formula, symmetry, system, theory, remark, result
La4As2SbBi, #10, +2.4% strain applied along the [100] axis, AM05, -, mean density of states in a window of roughly ±0.2 eV centred on EF 0.147 states/eV per atom
V8FeCoZn2, I4/mmm, -, r²SCAN, doubtful, formation energy per atom 0.0 eV atom⁻¹
SrCu6F8, #148, under biaxial strain of +1.5% in the (0001) plane, GGA-PBEsol, doubtful, hole conductivity effective mass (directional harmonic mean) 5.199 m_0
MgWN2, P63/mmc, +1% biaxial strain in the (0001) plane, GGA-PBEsol, -, average volume per atom 10 Å³/atom